Simulation summary

PBEsol predicts that a neutral In vacancy in Pt5InBi in P4/mmm (28-atom cell) has a density of states within about 0.4 eV of the Fermi energy of 0.546 states/eV per atom. r2SCAN predicts that a neutral La vacancy (site 2 of 2) in LaZnSi in P63/mmc (36-atom cell) has a density of states within about 0.4 eV of the Fermi energy of 0.521 states/eV per atom.